{"compound": "Ga3AlP4", "space_group": "Amm2", "method": "DFT (LDA)", "volume [Å³ per atom]": 19.8}
{"compound": "In4GaAlP6", "space_group": "P1", "system": "neutral vacant In site (Va_In) (site 2 of 4), 36-site supercell, all Δμ = 0 relative to the elemental phases", "method": "DFT (PBEsol)", "defect formation energy [eV]": 4.06}